Calculated properties

BaPdIrO₆ in #149 was studied in r²SCAN, where its u_rms,∥c(O, 298 K) equals 0.107 Å and its rms thermal displacement of O atoms normal to the c axis at 298 K equals 0.096 Å.